Calculated properties

N2H4* on (CH3)3CN-precovered Mo(110), 1.7 (CH3)3CN nm⁻² (slab cell with a surface area of 1.75 nm²) was studied in rev-vdW-DF2 (remark: this method missed its lab check on clean surfaces; the clean surface's cell may differ in width), where its change in adsorption energy from the clean surface (positive if weaker) equals 0.09 eV.
RuO4* on CO-precovered Ru(0001), 5.9 CO nm⁻² (slab cell with a surface area of 1.02 nm²) was studied in r²SCAN+rVV10//rev-vdW-DF2 (remark: the same calculation in rev-vdW-DF2 missed its lab check on clean surfaces; a pose with a barely broken bond is lower; an adsorbed state may be short-lived; it may split as it lands; a ligand has nearly left the adsorbed molecule; it binds differently on the clean surface), where its change in adsorption energy from the clean surface (positive if weaker) equals 2.16 eV.